DFT results

Q: What does PBEsol give for the (110) RuHf₂ surface (P4/mmm, #123) (9.1 Å film)?
A: The DOS within ~0.2 eV of EF is 0.730 states/eV per atom.

Task: estimate the SOGGA result for Pd₂ZrBaSb₂ (P3̄m1, #164).
Answer: DOS within ~0.2 eV of EF 0.499 states/eV per atom